ordered Ta0.25Nb0.75AsO (space group Cm)
functional: r2SCAN
mean distance from the As site to its first shell of neighbours: 2.612 Å

AlCo7 (space group Fm-3m), +1.5% uniaxial strain along [001]
functional: r2SCAN
calculated band gap: 0.00 eV

Hf5Te (space group C2/m)
functional: r2SCAN
density of states within about 0.2 eV of the Fermi level: 0.732 states/eV per atom

CuSiSbS (space group R3m)
functional: PET-OMAD-S (machine-learned potential)
volume: 21.3 Å³/atom

ordered Sr0.25Ca0.75Te0.5S0.5 (space group Cmmm), +0.75% biaxial strain in the (001) plane
functional: HSE06
calculated band gap: 2.73 eV

InVTiC (space group P6_3mc)
functional: PBEsol
density of states within about 0.2 eV of the Fermi level: 0.610 states/eV per atom
shear modulus (Hill average): 95.30 GPa
Young's modulus (Hill average): 233.4 GPa
elastic constant C11: 254.0 GPa
elastic constant C12: 49.56 GPa
elastic constant C13: 102.8 GPa

YTl2BiS4 (space group P2/m)
functional: GW (G0W0 from PBEsol)
calculated band gap: 1.35 eV

Cu4Sc2Mg2B (space group I4/mmm)
functional: r2SCAN+SOC
volume: 15.3 Å³/atom